1. bare Mo(110), MoO2Cl2 adsorbed on a full inhibitor layer of benzotriazole (bound by benzotriazole → C6H5N3*; 2.0 per nm²), 1.54 nm² cell: optB88-vdW//r²SCAN+rVV10 (remark: not checked against measurements) energy change on adsorption of the intact molecule (negative if bound) -2.85 eV
2. amorphous SiO2 with 4.1 OH per nm², bis(cyclopentadienyl)dihydridomolybdenum adsorbed on a full inhibitor layer of (dimethylamino)trimethylsilane (bound by SiMe3(NMe2) + H* → SiC3H9* + C2H7N; 2.8 per nm²), less one molecule per cell,, 1.45 nm² cell: ωB97M-V//r²SCAN+rVV10 (remark: not checked against measurements; one patch of a glass that a learned potential made; the slab has a lower form) energy change on adsorption of the intact molecule (negative if bound) -0.79 eV
3. clean Ru(0001) surface, bis(2,4-dimethylpentadienyl)ruthenium adsorbed on a full inhibitor layer of bis(dimethylamino)dimethylsilane (bound by SiMe2(NMe2)2 → SiC6H17N2* + ½ H2; 1.9 per nm²), A = 1.57 nm² per cell: optB88-vdW//r²SCAN+rVV10 (remark: not checked against measurements) energy change on adsorption of the intact molecule (negative if bound) -0.94 eV
4. amorphous Al₂O₃ film surface with an areal OH density of 7.2/nm², 3-hexyne adsorbed, A = 1.11 nm² per cell: rev-vdW-DF2//r²SCAN+rVV10 (remark: not checked against measurements; includes a surface proton's move; one patch of a glass that a learned potential made; the slab has a lower form) energy change on adsorption of the intact molecule (negative if bound) -0.70 eV
5. a-Si₃N₄ slab terminated by NH₂ (4.3 nm⁻²) and NH (4.3 nm⁻²), HfCl4 adsorbed on a full inhibitor layer of HCOOH (bound by HCOOH + NH2* → CHO2* + NH3; 4.3 per nm²), less one molecule per cell,, A = 1.16 nm² per cell: rev-vdW-DF2//r²SCAN+rVV10 (remark: not checked against measurements; one patch of a glass that a learned potential made; the slab has a lower form) energy change on adsorption of the intact molecule (negative if bound) -1.29 eV
6. bare W(110), Mo(CO)6 adsorbed on a full inhibitor layer of trichloro(propyl)silane (bound by Si(nPr)Cl3 → SiC3H7* + 3 Cl*; 1.3 per nm²), 1.48 nm² cell: optB88-vdW//r²SCAN+rVV10 (remark: not checked against measurements; the adsorbed molecule has taken so much charge that it has all but reacted; the inhibitors move aside, over an unknown barrier) energy change on adsorption of the intact molecule (negative if bound) -2.66 eV
7. pristine (100) surface of TiN, tetrakis(dimethylamido)hafnium adsorbed on a full inhibitor layer of pyridine (bound by pyridine → C5H4N* + ½ H2; 4.5 per nm²), less one molecule per cell,, A = 1.78 nm² per cell: rev-vdW-DF2//r²SCAN+rVV10 (remark: not checked against measurements; its electronic state is in doubt) energy change on adsorption of the intact molecule (negative if bound) -0.59 eV
8. amorphous HfO2 with 6.7 OH per nm², bis(ethylcyclopentadienyl)ruthenium adsorbed on a full inhibitor layer of ethanol (bound by EtOH + OH* → C2H5O* + H2O; 5.9 per nm²), less one molecule per cell,, 1.19 nm² cell: HSE06-D3(BJ)//r²SCAN+rVV10 (remark: not checked against measurements; one patch of a glass that a learned potential made) energy change on adsorption of the intact molecule (negative if bound) -0.98 eV
9. clean Cu(111) surface, Hf(NO3)4 adsorbed on a full inhibitor layer of acetic acid (bound by AcOH → C2H3O2* + ½ H2; 6.7 per nm²), less one molecule per cell,, A = 1.48 nm² per cell: r²SCAN+rVV10 (remark: not checked against measurements) energy change on adsorption of the intact molecule (negative if bound) -0.87 eV